Compound	Space group	Case	Method	Remark	Result
TiN(111), with a full layer of F in the places of the next N	-	band of the symmetric Ti-F stretch of F bonded to three Ti (the higher in wavenumber of 2 such; one mode per cell), cell covering 0.9 square nanometres	rev-vdW-DF2	an idealized termination	mean length of the bonds involved in the stretch 2.140 Å
a-InGaZnO4 (cooling rate 3 K/ps)	-	O atom (bonded to 1 In, 1 Ga and 1 Zn; 3.15 Å from the defect) at interstitial H (charge -1; as H on metal; nearest metals In at 1.8 Å, Zn at 2.5 Å, Ga at 2.9 Å, In at 3.1 Å and Ga at 3.1 Å)	LAK on r2SCAN geometries	such values missed their lab check; a learned potential made the glass; usually not the lowest form at this charge; includes a lasting rearrangement of the glass	¹⁷O NMR quadrupolar coupling parameter C_Q 5.56 MHz
Ge-doped cubic BN (F-43m) with 1.56% of the N sites substituted (1.3×10²¹ cm⁻³)	-	neutral dopants in a periodic supercell, lattice constants fixed at the undoped r2SCAN values, 3m site symmetry, without SOC	r²SCAN	not checked against measurements; another form is close in energy, and other methods may prefer it	calculated centroid of the second-lowest minority-spin impurity band in the band gap, measured from the valence band maximum 2.78 eV; calculated bottom of the second-lowest minority-spin impurity band in the gap above the valence band edge 2.53 eV; calculated E_top − E_VBM of the second-lowest minority-spin impurity band in the gap 3.01 eV; occupation fraction of the 2nd-lowest minority-spin gap-state band 0.0 %; localization on Ge of the next-to-lowest minority-spin impurity band in the gap 36 %; weight of the second-lowest minority-spin in-gap impurity band on the atoms neighboring Ge 28 %
(001) silicon with a Si4O5N2 overlayer	-	Si dangling bond (backed by three Si, a model of the Pb1 centre) near the interface, 1.0 Å into the Si from interface 2, total charge 0, reaction: Si-F → bare Si + F in a nearby bond	RPBE + transition-state theory with a kT/h prefactor	one path at one site in one model; the bonds that change differ from those named; may include a change elsewhere in the stack; not checked against measurements	common logarithm of the forward rate per second at 125 °C -14.9; common logarithm of the forward rate per second at 400 °C -3.3
clean molybdenum (110) surface	-	ordered monolayer of the thiol C11H25NS (R-SH → RS* + ½ H2, R = 11-aminoundecyl), molecular coverage 4.77 nm⁻², 1 per periodic cell	rev-vdW-DF2	this kind of calculation missed its lab check; such changes were mostly too negative	work function difference (coated minus uncoated) -2.18 eV
cubic Al1 Os1	Pm-3m	vacancy-mediated migration of Mo, from substitutional Mo on the Os sublattice plus an Os vacancy, the most stable pair having Mo on an Al site	optB86b-vdW on r2SCAN geometries	not checked against measurements; the host rearranges differently round the pair and the lone vacancy	impurity–vacancy binding energy (positive if attractive) 0.40 eV
cubic Al1 Ir1	Pm-3m	Ar_i migration, at the highest-energy saddle point for 3D diffusion, Ar coordinated by 4 Al and 2 Ir	r²SCAN	the real crystal is probably full of vacancies, unlike this ideal one	lower Ar vibrational frequency ħω normal to the jump path in a rigid host lattice 41 meV; higher vibrational energy ħω of Ar perpendicular to the migration path (host atoms fixed) 58 meV
reaction Rh(EtCp)(CO)2* → Rh(EtCp)(CO)* + CO* on Rh(111) precovered with 7.6 CO per nm²	-	1.57 nm² of surface per periodic cell	r2SCAN+rVV10//rev-vdW-DF2	the same calculation in rev-vdW-DF2 missed its lab check on clean surfaces' barriers; any barrier to entering the layer is left out; the slab's lower magnetic state isn't used	apparent activation barrier, referenced to the gas-phase reactant -3.52 eV